Simulation summary

## CdSnTe2 (space group R-3m)
r2SCAN results
magnetic moment per atom: 0.0 μ_B/atom

## Al2Ni4O25Ti9 (space group P21/m)
r2SCAN+U results
magnetic moment per atom: 0.0 μ_B/atom

## AlKSi (space group P4/nmm)
r2SCAN results
magnetic moment per atom: 0.0 μ_B/atom

## B18ScTi8 (space group P6/mmm)
r2SCAN results
magnetic moment per atom: 0.0 μ_B/atom

## LaPt9Y2 (space group R-3m)
r2SCAN results
magnetic moment per atom: 0.0 μ_B/atom

## Al4GaO16Sc5Zn (space group P21/m)
r2SCAN results
magnetic moment per atom: 0.0 μ_B/atom

## Lu2MnMo2O12 (space group Pbcn)
r2SCAN results
remark: the magnetic order is undecided
magnetic moment per atom: 0.1 μ_B/atom

## AuPt3Sb8 (space group R-3)
r2SCAN+rVV10 results
magnetic moment per atom: 0.0 μ_B/atom